With PBEsol+DMFT, we obtain for HfVMo2N4 (hafnium vanadium molybdenum nitride) (P3m1) (-1% (0001) biaxial strain) a largest screened d-shell local moment in the paramagnetic phase of 0.437 Bohr magnetons, a max. d-shell μ_inst of 1.770 Bohr magnetons and a m*/m_band of 1.395.

Calculations on SnMoS2Se2 (Pm) (at 4 GPa) with PBEsol+DMFT yield a largest screened d-shell local moment in the paramagnetic phase of 0.333 Bohr magnetons, a max. d-shell μ_inst of 1.853 Bohr magnetons and a m*/m_band of 1.197.